added Sb atom in a-Ru46W28N26, atom relaxed after insertion at the largest voids, unweighted mean over sites / PBEsol on r2SCAN geometries (remark: the same calculation in r2SCAN missed its lab check; a learned potential made the glass; an estimate, as the glass settled further at some sites; single hops understate the barrier to diffusion) / solution energy at the transition state of the lowest-barrier hop (bulk Sb reference): 2.32 eV